amorphous Si3N4 with 4.3 NH2 and 4.3 NH per nm², reaction N-H* + Ru(cymene)(chd) → N-Ru(cymene)(chd·H)* (Ru(cymene)(chd) = (1,3-cyclohexadiene)(p-cymene)ruthenium), 1.16 nm² cell by r2SCAN+rVV10 (remark: its edge-sharing tetrahedra may be unusually reactive; one patch of a glass that a learned potential made; the slab has a lower form) -> length of the new H-C bond in the product 1.16 Å, length of the new Ru-N bond in the product 1.96 Å